Calculated properties

- Cu(111) (clean surface), surface Cu atom (bonded to 9 Cu, and to 2 C of the adsorbate; 0.1 Å below the adsorbate-free surface's top heavy atom) beside the adsorbed product of the step C5H5* → C5H4* + H* (earlier: Cp is adsorbed alone), coverage 1.14 per nm²: r2SCAN+rVV10 (remark: the product may have lower forms) length of the shortest copper–copper bond 2.43 Å, largest bonded Cu–Cu distance 2.64 Å, min. Cu-C bond length (C in adsorbate) 2.09 Å, max. Cu-C bond length (substrate-adsorbate) 2.18 Å